Computed values

| crystal | symmetry | theory | Sc 3d orbital occupancy per atom | occupied Sc 3d band center relative to the Fermi level [eV] | In 5s orbital occupancy per atom | occupied In 5s band center relative to the Fermi level [eV] | In 5p orbital occupancy per atom | occupied In 5p band center relative to the Fermi level [eV] |
|---|---|---|---|---|---|---|---|---|
| tetragonal SrScIn2 | P4/mmm | r2SCAN | 1.8 | -1.64 | 1.4 | -5.58 | 2.6 | -2.04 |